Computed values

C15H13ClN2OS (space group P-1)
functional: r2SCAN+rVV10
energy above hull: 254 meV/atom
cohesive energy: 5.00 eV/atom
density: 1.48 g/cm³

NiRhF4 (space group P-1)
functional: r2SCAN+U
field gradient Vzz (Ni): 1.62 ×10²¹ V/m²
field gradient's asymmetry (Ni): 0.17
quadrupole coupling size (Ni): 6.35 MHz
highest NQR line (Ni): 3.19 MHz
field gradient Vzz (Rh): -13.5 ×10²¹ V/m²
field gradient's asymmetry (Rh): 0.31

GaRbCs2O3 (space group C2/m)
functional: r2SCAN meta-GGA
calculated band gap: 3.30 eV

C17H12BrFN2O2 (space group P-1)
functional: r2SCAN+rVV10 shifted to the HSE06 gap
onset of direct absorption at 1 per μm: 3.08 eV
calculated onset above band gap: 0.25 eV
onset of direct absorption at 10 per μm: 3.08 eV
direct absorption at 589 nm: 0.00 per μm
efficiency of an ideal solar cell 0.5 μm thick by direct absorption: 3.2 %